{"formula": "zinc-blende GaP", "sg": "F-43m", "case": "neutral H interstitial, 32-atom cell", "xc": "DFT (LDA)", "remark": "doubtful: the moment doesn't fit the electron count, so bands are partly filled on this k-mesh", "calculated widest gap near the Fermi level [eV]": 1.044, "calculated gap between filled and empty levels [eV]": 0.000, "observed": "GaP (F-43m): band gap = 2.3 eV (p-type)"}
{"formula": "halite (NaCl)", "xc": "DFT (PBE)", "shear modulus (Hill average) [GPa]": 14.46, "Young's modulus (Hill average) [GPa]": 36.21, "elastic constant C11 [GPa]": 48.44, "elastic constant C12 [GPa]": 12.27, "elastic constant C44 [GPa]": 12.44, "Poisson's ratio (Hill average)": 0.252, "observed": "shear modulus = 14.69 GPa (rock salt, 295 K, Hill average of measured single-crystal constants, ultrasonic pulse), Young's modulus = 40 GPa (rock salt), C11 = 48.6 GPa (NaCl type, single crystal), C12 = 12.9 GPa (rock salt, single crystal, bending and torsion), C44 = 12.84 GPa (halite, single crystal, 298 K), Poisson's ratio = 0.252 (rock salt, 295 K, Hill average of measured single-crystal constants, ultrasonic pulse)"}
{"formula": "WC-type NbN(11-20) slab", "case": "d_slab = 5.8 Å", "xc": "DFT (LDA)", "work function [eV]": 4.3, "observed": "NbN (phase not stated): work function = 3.92 eV"}
{"formula": "Mg2Zn2S3Se", "sg": "P3m1", "case": "substitutional Sb on the S site (Sb(S)) (next to 1 Mg and 3 Zn), +1.6% biaxial strain in the (0001) plane (indexed on the ordered cell), 16.7% Sb doping", "xc": "DFT (PBEsol)", "remark": "doubtful", "net spin moment of the cell [μB]": 0.306, "largest spin moment on one atom [μB]": 0.113}
{"formula": "TaMoS2Te2", "sg": "P-6m2", "case": "substitutional vanadium on the Ta site, 1/4 substitution", "xc": "DFT (PBE)", "density of states within about 0.4 eV of the Fermi level [states/eV per atom]": 0.506, "spin polarisation near the Fermi level [%]": -10.16, "net spin moment of the cell [μB]": 2.219, "largest spin moment on one atom [μB]": 1.427}
{"formula": "HfVN2", "sg": "P-6m2", "case": "neutral H interstitial, 32-atom cell, from the pure elements", "xc": "AM05", "remark": "doubtful: it includes the strain energy of another functional's geometry", "formation energy [eV]": 0.5}
{"formula": "LaPd2Ge2(100) slab", "sg": "I4/mmm", "case": "d_slab = 8.7 Å", "xc": "DFT (PBEsol)", "work function [eV]": 4.0}
{"formula": "FeGa", "sg": "Pm-3m", "xc": "DFT (LDA)", "density of states within about 0.2 eV of the Fermi level [states/eV per atom]": 1.294, "mean Fermi velocity [10⁵ m/s]": 2.524, "spin polarisation near the Fermi level [%]": -72.12, "largest spin moment on one atom [μB]": 0.734}
{"formula": "Al4PAs2Sb", "sg": "P-42m", "case": "neutral As antisite on the P site (As(P)), 64-atom host supercell", "xc": "DFT (r2SCAN)", "mean outward shift of the defect site's first shell of neighbours [Å]": 0.064, "largest shift of a host atom [Å]": 0.064}
{"formula": "Hf3Ge3N4O6", "sg": "Amm2", "xc": "DFT (PBEsol)", "highest zone-centre vibration of the computed cell [cm⁻¹]": 776.7}
{"formula": "ZrNbN2", "sg": "P-6m2", "case": "(11-20) surface, 4.6 Å film", "xc": "r²SCAN+rVV10", "density of states within about 0.2 eV of the Fermi level [states/eV per atom]": 0.721}
{"formula": "TiW7", "sg": "P2/m", "xc": "DFT (PBE)", "lattice constant a [Å]": 2.768, "lattice constant b [Å]": 4.486, "lattice constant c [Å]": 10.40}
{"formula": "In3Al2GaN6", "sg": "C2/m", "xc": "DFT (PBE)", "hole mass (harmonic mean over directions) [m_e]": 0.593, "shear modulus (Hill average) [GPa]": 111.3, "Young's modulus (Hill average) [GPa]": 279.7, "highest zone-centre vibration of the computed cell [cm⁻¹]": 574.3, "energy of mixing from InAlN2 and InGaN2 in the R-3m structure [meV/atom]": 4.182}
{"formula": "CsAuTe", "sg": "Pmma", "case": "As substituting for Te, under -2.4% of biaxial strain in the (001) plane, 1 in 8", "xc": "DFT (PBEsol)", "lattice constant a [Å]": 5.781, "lattice constant b [Å]": 5.259, "lattice constant c [Å]": 7.391, "mean distance from the doped site to its 2 nearest neighbours [Å]": 2.428, "change in volume per atom [%]": 0.021}
{"formula": "Cs3AlO3", "sg": "P21/c", "case": "substitutional P on the O site (P(O)) (site 2 of 3), 1/12 substitution", "xc": "DFT (PBEsol)", "lattice constant a [Å]": 8.143, "lattice constant b [Å]": 13.04, "lattice constant c [Å]": 7.135, "mean distance from the doped site to its 2 nearest neighbours [Å]": 2.480, "change in volume per atom [%]": 6.363}
{"formula": "ZnSnO3(001) slab", "sg": "C2/m", "case": "d_slab = 7.5 Å", "xc": "DFT (PBE)", "remark": "doubtful: it includes the strain energy of another functional's geometry", "surface energy [J/m²]": 0.8}
{"formula": "Nb2Cr2CN(010) slab", "sg": "P21/m", "case": "d_slab = 7.6 Å", "xc": "r²SCAN+rVV10", "remark": "doubtful", "density of states within about 0.2 eV of the Fermi level [states/eV per atom]": 0.485, "spin polarisation near the Fermi level [%]": 13.36, "largest spin moment on one atom [μB]": 2.145}
{"formula": "ordered TiGe0.5Si1.5", "sg": "C2", "case": "neutral Si antisite on the Ti site (Si(Ti)) (next to 3 Ge and 7 Si), relative to the pure elements, supercell of 36 atoms", "xc": "PET-OMAD-S (machine-learned potential)", "formation energy [eV]": 3.9}
{"formula": "ordered Hg0.5Zn0.5S", "sg": "R3m", "case": "neutral Hg monovacancy (V(Hg)), 28-atom host supercell", "xc": "DFT (r2SCAN)", "mean outward shift of the defect site's first shell of neighbours [Å]": -0.229, "largest shift of a host atom [Å]": 0.308}
{"formula": "ordered Sn0.125Si0.375Ge0.5", "sg": "Cm", "case": "neutral Ge monovacancy (V(Ge)) (site 6 of 8), 48-atom host supercell", "xc": "WC", "remark": "doubtful: the moment doesn't fit the electron count, so bands are partly filled on this k-mesh", "net spin moment of the cell [μB]": 0.976, "largest spin moment on one atom [μB]": 0.052}
{"formula": "ordered Cd0.5Mg0.5Te", "sg": "P3m1", "case": "(0001) biaxial strain, ε_∥ = +1.6%", "xc": "DFT (PBEsol)", "lattice constant a [Å]": 4.649, "lattice constant c [Å]": 7.361}
{"formula": "TaNbAsP(010) slab", "sg": "Imm2", "case": "d_slab = 6.8 Å", "xc": "PET-MAD-S 1.6 (machine-learned potential)", "surface energy [J/m²]": 2.5}
{"formula": "rock-salt HfC(001) slab", "sg": "Fm-3m", "case": "d_slab = 18.4 Å", "xc": "DFT (PBE)", "density of states within about 0.2 eV of the Fermi level [states/eV per atom]": 0.122}
{"formula": "A15 Ta3Ge", "sg": "Pm-3n", "case": "neutral C at an interstitial site (C(i)), in the tantalum-rich limit, using a cell of 32 atoms", "xc": "PET-OMAD-S (machine-learned potential)", "formation energy [eV]": 1.6}
{"formula": "Nb2O5(010) slab", "sg": "Pmmn", "case": "d_slab = 6.5 Å", "xc": "DFT (r2SCAN)", "ionization energy [eV]": 6.1, "observed": "Nb2O5 (phase not stated): ionisation energy = 7.79 eV"}
{"formula": "ordered In0.25Al0.75N", "sg": "Cm", "case": "neutral Al monovacancy (V(Al)) (site 2 of 3), 32-atom host supercell", "xc": "PBE0", "remark": "doubtful", "calculated widest gap near the Fermi level [eV]": 1.506, "net spin moment of the cell [μB]": 1}
{"formula": "YMn6SnSi3Ge2", "sg": "P-6m2", "xc": "DFT (PBE)", "formation energy [eV per atom]": -0.3}
{"formula": "BiSbSe3", "sg": "Cm", "case": "two-dimensional crystal, number of layers: 1", "xc": "r²SCAN+rVV10", "remark": "doubtful", "ionization energy [eV]": 6.1}
{"formula": "Heusler MnRh2Ge(110) slab", "sg": "Fm-3m", "case": "d_slab = 6.4 Å", "xc": "PW91", "work function [eV]": 4.4}
{"formula": "YAgO2", "sg": "P63/mmc", "case": "substitutional Cl on the O site (Cl(O)), 1/16 substitution", "xc": "DFT (r2SCAN)", "net spin moment of the cell [μB]": 0.998, "largest spin moment on one atom [μB]": 0.118}
{"formula": "Sc2CS", "sg": "R3m", "case": "neutral C monovacancy (V(C)), relative to the pure elements, supercell of 28 atoms", "xc": "DFT (PBE)", "remark": "doubtful: it includes the strain energy of another functional's geometry", "formation energy [eV]": 0.8}
{"formula": "Cs3RbBr2I2", "sg": "R-3m", "case": "neutral Br vacancy, 32-atom cell", "xc": "DFT (LDA)", "remark": "doubtful: the moment doesn't fit the electron count, so bands are partly filled on this k-mesh", "net spin moment of the cell [μB]": 0.559, "largest spin moment on one atom [μB]": 0.071}